First-principles data

MoHfO₄ (Cmmm, orthorhombic), (100) surface, 10.0 Å film / HSE06 hybrid DFT / calculated electronic band gap 0.00 eV
Cd5SSe3Te (R3m), (11-20) surface, 6.5 Å film / HSE06 hybrid DFT / calculated electronic band gap 2.30 eV
Cu₂Ag₃Co (P3m1, trigonal), (11-20) surface, 6.8 Å film / DFT (PBEsol) / calculated electronic band gap 0.00 eV
Si₂GeO₆ (C2, monoclinic) / mBJ / calculated electronic band gap 7.36 eV